hafnium vanadium carbide (HfV3C4) (No. 166), (11-20) slab, 6.0 Å film; DFT-HSE06; WF: 3.91 eV
Mg3Zr4 intermetallic (No. 176), (0001) slab, 12.4 Å film; r2SCAN+rVV10; WF: 4.12 eV
BaPdGa intermetallic, (110) surface slab, about 10 Å thick (on the ordered crystal's own axes), with Sr for the outermost Ba; DFT-r2SCAN; WF: 2.43 eV
LaNiCu2 (R3m), (11-20) surface, 6.2 Å film; DFT-HSE06; WF: 3.33 eV